Calculated properties

## ZrAsBr, freestanding sheet, uniaxial strain ε<sub>yy</sub> = -1.2%, y in-plane and ⊥ shortest lattice vector
PBE0@PBE results
calculated energy band gap: 2.87 eV

## Ti<sub>2</sub>TaZrSi<sub>4</sub> in Cmmm, no. 65
GGA-PBEsol results
mean atomic volume: 15.4 Å³ per atom